DFT results

Calculations on the (311) surface of Sr6NbO8 (Fm-3m) with r2SCAN meta-GGA (remark: may be polar) yield an E_surf of 0.76 J m-2.
Calculations on orthorhombic TaCsB2O6 (No. 31) with derived from HSE06+D3, and from the study of self-trapping (r2SCAN, with the carrier's self-interaction removed), with any spin-orbit correction yield a calculated bandgap with any SOC correction, minus the depth of the hole polaron level of 2.41 eV.
With HSE06 hybrid DFT, we obtain for barite-type BaSeO4 a calculated energy gap of 6.20 eV.
Calculations on orthorhombic W3Lu2O12 (No. 60) (compare: mixture) with PBEsol against the same mixture relaxed again yield a PBEsol decomposition energy ΔE_decomp (compound minus competing-phase mixture) of 8 meV per atom.
With HISS, we obtain for tetragonal HgMgSe2 (No. 115) a HISS-predicted energy gap of 1.87 eV and a calculated Eg^dir − Eg (HISS) of 0.00 eV.
Calculations on a Ni interstitial defect (Ni(i)) in monoclinic Al3LaO6 (No. 15) with the study of a defect (r2SCAN, against HSE06's band edges) yield a defect formation enthalpy at mid-gap EF under the growth conditions most favourable to the defect of 1.58 eV and a midgap interstitial formation energy E_form relative to the elemental phase of 1.58 eV.
With r2SCAN meta-GGA, we obtain for tetragonal SnHfY (No. 139) a magnetization M of 0.49 Bohr magnetons per atom.
With HSE06 hybrid DFT, we obtain for Ba2ZnSb2 (Ibam) a calculated energy gap of 0.82 eV.